Computed values

compound  system  method  remark  longitudinal surface stress along the 5.11 Å edge of the surface cell (negative if compressive) [N/m]  in-plane surface stress normal to the 5.11 Å lattice vector (positive = tensile) [N/m]  absolute in-plane shear surface stress parallel to the 5.11 Å cell edge [N/m]
slab model of the monoclinic Hf0.5Zr0.5O2 (001) surface (P21/c, free-standing, 5 cation layers)  Hf and Zr in alternate planes, bare  r2SCAN+rVV10  not checked against measurements  2.92  4.24  0.15